DFT results

| Formula | Symmetry | Case | Functional | Remark | Result |
|---|---|---|---|---|---|
| Si7C5Ge2 | R3m, #160 | at a pressure of 4 GPa | DFT (LDA) | - | density of states within about 0.4 eV of the Fermi level 0.189 states/eV per atom |
| Sr4MgZn3 | P4/mmm, #123 | - | DFT-r2SCAN | - | density of states within about 0.4 eV of the Fermi level 0.736 states/eV per atom |
| Pd2B | Pnnm, #58 | at a pressure of 4 GPa | r²SCAN-L | - | density of states within about 0.4 eV of the Fermi level 0.262 states/eV per atom |
| Y4SiPTeSe | Imma, #74 | C2/m ordered phase, 100% dissimilar pairs | DFT (LDA) | - | density of states within about 0.4 eV of the Fermi level 0.268 states/eV per atom |
| Ir4SiGe | Pmn21 | +1.8% shear strain between [100] and [001] | HISS | - | density of states within about 0.4 eV of the Fermi level 0.298 states/eV per atom; energy relative to the unstrained cell 1.839 meV/atom; shear stress 2.445 GPa |
| NiPdPt6Ge4 | Pm | - | optPBE-vdW | - | density of states within about 0.4 eV of the Fermi level 0.320 states/eV per atom |
| TaO3 | Pm-3m, #221 | - | DFT-r2SCAN | - | density of states within about 0.4 eV of the Fermi level 0.704 states/eV per atom |
| Sc3Ni2Cu | P-3m1 | -2.4% biaxial strain in the (0001) plane | HISS | - | density of states within about 0.4 eV of the Fermi level 0.479 states/eV per atom; energy relative to the unstrained cell 10.15 meV/atom; mean in-plane stress, positive in tension -4.179 GPa |
| FeIr3 | Pm-3m, #221 | +2.25% (111) biaxial strain | DFT-r2SCAN | - | density of states within about 0.4 eV of the Fermi level 0.940 states/eV per atom; largest spin moment on one atom 3.188 μB |
| W2Mo2CrN5 | P3m1, #156 | at a pressure of 5 GPa | DFT-r2SCAN | - | density of states within about 0.4 eV of the Fermi level 0.638 states/eV per atom |
| CrPd6In | P4/mmm | +0.5% uniaxial strain along [100] | DFT-r2SCAN | - | density of states within about 0.4 eV of the Fermi level 0.817 states/eV per atom; largest spin moment on one atom 3.387 μB |
| Sc8ZrN6 | R-3, #148 | at a pressure of 3 GPa | r²SCAN+SOC | - | density of states within about 0.4 eV of the Fermi level 0.352 states/eV per atom |
| RhSn2 | Cmce | -1% uniaxial strain along [100] | DFT (LDA) | doubtful: the average over energy may be far from the value at the Fermi level itself, and can even change the other way | density of states within about 0.4 eV of the Fermi level 0.391 states/eV per atom |
| Ga3Al4N3As4 | Imm2, #44 | +6.75% [010]/[001] shear strain | DFT-r2SCAN | - | density of states within about 0.4 eV of the Fermi level 0.098 states/eV per atom; energy relative to the unstrained cell 17.48 meV/atom; shear stress 4.900 GPa |
| PdPt3Si4 | P-1, #2 | - | rSCAN | - | density of states within about 0.4 eV of the Fermi level 0.235 states/eV per atom |
| V6Cr2Mo3In | Immm, #71 | at a pressure of 6 GPa | SCAN+rVV10 | - | density of states within about 0.4 eV of the Fermi level 0.741 states/eV per atom |